r2SCAN+D3(BJ) run on C10H14O4Pt (P-1), -2.4% biaxial strain in the (001) plane finished: calculated minimum direct band gap = 2.630 eV